Computed values

MgO, O-site N paired with Mg-site Ti, charge +2, spin 1/2, about C2v symmetry, nucleus: Mg with 5 O at 2.03 to 2.17 Å and 1 N at 2.18 Å, 2.18 Å from the atom with the most spin, mean of 4 alike by DFT-HSE06 -> ²⁵Mg nuclear quadrupole coupling constant 1.98 MHz, EFG asymmetry (V_xx − V_yy)/V_zz 0.71, net spin within the atom's Voronoi cell 0.012 electrons, l = 1 component of the spin population in the atom's PAW sphere 0.002 electrons, N_d↑ − N_d↓ in the atom's PAW sphere 0.002 electrons